{"formula": "Y8Fe2InGa5", "sg": "I4/mmm", "xc": "PET-OMat-S (machine-learned potential)", "incompressibility [GPa]": 56}